P63/mmc Tc(10-11) on Pm-3m LaAlO3(110) by r2SCAN+rVV10 -> minimum distance across the interface d_min 2.02 Å, interfacial dipole shift 1.43 eV
tungsten disilicide in contact with aluminum phosphide (001) by DFT-r2SCAN -> specific interfacial energy 2.04 J m⁻²
Al3Sc(111) on PtCoO2(01−12) (delafossite structure) by r2SCAN+rVV10 -> interlayer distance at the interface 1.50 Å
monolayer ZrNCl on Al(110) by r2SCAN+rVV10 -> rigid work of separation 0.290 J m⁻², equilibrium interlayer distance deq 3.218 Å, contact work function 4.010 eV, vacuum level with the sheet relative to that without it 0.717 eV
cubic SrPd2(111)/tetragonal copper aluminum disulfide (103) interface by r2SCAN+rVV10 (remark: this method failed a lab check: work of separation) -> separation work 1.73 J m⁻²
amorphous Si0.7Ga0.3O1.13N0.48/gallium nitride by r2SCAN with hybrid band edges (remark: a learned potential made the glass; this method failed a lab check: barrier for electrons) -> CBM of Si0.7Ga0.3O1.13N0.48 relative to GaN 2.335 eV
PtSSe on HfNI by HSE06 with r2SCAN's spin-orbit shift -> calculated Eg(HfNI) 1.367 eV, calculated Eg(PtSSe) 2.111 eV
Pm-3m ZrRu(100) on P63/mmc MoS2(0001) by r2SCAN+rVV10 (remark: this method failed a lab check: work of separation) -> separation work 2.05 J m⁻²